Calculated properties

* Sn3Si2GeN8 (space group Cm): vdW-DF-cx hole effective mass m_h* harmonically averaged over directions 0.698 m₀
* BaAl2Ga2O7 (space group P63/m), pressure: 3 GPa: DFT (PBEsol) calculated direct band gap 4.170 eV